Simulation summary

Calculations on a (1 0 0)-oriented surface of ferroelectric orthorhombic HfO₂ (7.8 Å film) with MACE-MPA-0 (machine-learned potential) yield a γ_surf of 2.59 J/m2.